* In2Ga2P3As in R3m, +3% uniaxial strain along [0001]: r2SCAN meta-GGA lattice constant a 4.022 Å, lattice constant c 41.13 Å, density 4.642 g/cm³, mean distance to the nearest neighbour 2.476 Å, shortest distance from Ga to its first shell of neighbours 2.407 Å, longest distance from Ga to its first shell of neighbours 2.483 Å
* Pb3STe2 in P-3m1: DFT (PBE) lattice constant a 4.507 Å, lattice constant c 11.06 Å, density 7.759 g/cm³, mean distance to the nearest neighbour 3.156 Å
* Ag2Cu2Al3 in I4mm, +0.5% biaxial strain in the (001) plane: r2SCAN meta-GGA lattice constant a 3.192 Å, lattice constant c 20.05 Å, density 6.889 g/cm³, mean distance to the nearest neighbour 2.588 Å, shortest distance from Cu to its first shell of neighbours 2.485 Å, longest distance from Cu to its first shell of neighbours 2.781 Å
* Sn2ZrPtS4Se4, sheet, +1.5% uniaxial strain in its plane, at right angles to a shortest lattice vector: r2SCAN meta-GGA lattice constant a 7.363 Å, lattice constant b 13.11 Å, mean distance to the nearest neighbour 2.537 Å, height between the outermost atoms 3.272 Å, shortest distance from Se to its first shell of neighbours 2.529 Å, longest distance from Se to its first shell of neighbours 2.708 Å